Calculated properties

DFT (PBEsol) run on CrCo5 (Amm2) (remark: doubtful) finished: unit-cell edge length a = 3.927 Å, b-axis lattice constant = 2.459 Å, lattice parameter c = 12.77 Å, ρ = 9.334 g/cc, average nearest-neighbor distance = 2.418 Å, shortest interatomic distance = 2.412 Å
DFT (r2SCAN) run on Ga2SiS (I-42d) finished: computed widest band gap in the vicinity of the Fermi level = 1.704 eV, computed HOMO-LUMO energy gap ΔEHL = 1.704 eV
optB88-vdW run on Sr3Pd (Cmcm), Ca incorporated on the Sr sublattice (14-fold site), 1-in-18 replacement finished: density of states within about 0.4 eV of the Fermi energy = 0.671 states/eV per atom
WC run on BaSrLa2V2O8 (Amm2) (remark: doubtful: it includes the strain energy of another functional's geometry) finished: heat of formation = -3.09 eV atom⁻¹
N12-SX run on LaIrPtSi2 (100) surface (P4/nmm), film thickness 4.2 Å finished: density of states within about 0.2 eV of the Fermi energy = 0.567 states/eV per atom
DFT (r2SCAN) run on Au3Ag7 (P-1), In substituting for Au (next to 10 Ag and 2 Au), 1 in 9 (remark: doubtful) finished: substitutional energy = 0.02 eV
DFT (PBEsol) run on TaNb2Mo4W4 (C2/m) finished: atomic volume = 16.0 Å^3/atom
DFT (LDA) run on AgCd2AlSe4 (100) surface (I-42m), film thickness 9.0 Å (remark: doubtful: it includes the strain energy of another functional's geometry) finished: surface formation energy = 0.68 J/m²
DFT (PBEsol) run on In2Ga3P3S3 (Pm), neutral Ga vacancy (next to 3 P and 1 S), simulation box of 33 atoms (remark: doubtful) finished: computed widest band gap in the vicinity of the Fermi level = 0.556 eV
DFT (r2SCAN) run on NaCdSbS3 (001) surface (C2/c), film thickness 16.5 Å finished: valence band maximum below the vacuum level = 5.05 eV
DFT (LDA) run on Sc4RuCu2Zn (R-3m), neutral antisite Cu on the Ru sublattice, simulation box of 32 atoms finished: density of states within about 0.4 eV of the Fermi energy = 0.745 states/eV per atom
hybrid DFT (HSE06) run on RhAu2Bi4 (C2/m) finished: density of states within about 0.4 eV of the Fermi energy = 0.393 states/eV per atom
PET-OMAD-S+D3(BJ) (machine-learned potential) run on Cd3HgTe4 (11-20) surface (P3m1), film thickness 4.6 Å finished: surface formation energy = 0.40 J/m²
TM run on PtZnIn (110) surface (F-43m), film thickness 10.9 Å (remark: doubtful: the k-mesh, or the interpolation on it, may be too coarse) finished: density of states within about 0.2 eV of the Fermi energy = 0.452 states/eV per atom
hybrid DFT (HSE06) run on Pd2AuBi, (110) film, with a thickness of about 9 Å finished: workfunction = 4.64 eV
DFT (r2SCAN) run on Cs3Li3Fe3AsS5 (P1), pair in the middle configuration (remark: doubtful) finished: M_tot per cell = 22 Bohr magnetons, pair interaction energy (negative = attractive) = -0.002 eV
DFT (LDA) run on Ru2TaNbC3 (P-1) (remark: doubtful: it includes the strain energy of another functional's geometry) finished: E_mix (ref. Ru2Ta2C3 and Ru2Nb2C3, both C2/m) = -0.149 meV per atom
PET-MAD-S 1.6 (machine-learned potential) run on La8AgSn2 (010) surface (C2/m), film thickness 8.0 Å finished: surface formation energy = 0.76 J/m²
WC run on CsAuClF2 (100) surface (C2/m), film thickness 9.4 Å finished: electron affinity χ = 4.95 eV
DFT (LDA) run on HfZrMoS6 (P312) finished: density of states within about 0.4 eV of the Fermi energy = 0.624 states/eV per atom, Voigt–Reuss–Hill shear modulus = 40.63 GPa, Young's modulus (Voigt–Reuss–Hill average) = 98.03 GPa, max. Γ phonon freq. (computed cell) = 364.1 1/cm, polycrystalline Poisson's ratio ν (Hill average) = 0.206
DFT (PBEsol) run on Ta3Pd (Pm-3n), Zn substituting for Pd, 1 in 8 finished: substitutional energy = 0.79 eV
hybrid DFT (HSE06) run on TaMnPt2 (I4/mmm), (100) surface, 3.9 Å film finished: spin polarisation of the electronic states near the Fermi level = 2.88 %, largest local magnetic moment (spin contribution) = 4.563 Bohr magnetons
DFT (r2SCAN) run on SrMg5Bi4 (P-3m1), Lu incorporated on the Sr sublattice, 1-in-4 replacement finished: unit-cell edge length a = 4.744 Å, lattice parameter c = 15.20 Å, average distance from the dopant site to its 6 nearest neighbors = 3.253 Å, volumetric strain based on volume per atom = -1.244 %
hybrid DFT (HSE06) run on Sc4SbBi3 (P2/c), Pb substituting for Sc (next to 5 Bi and 1 Sb), 4.17% Pb finished: density of states within about 0.4 eV of the Fermi energy = 0.121 states/eV per atom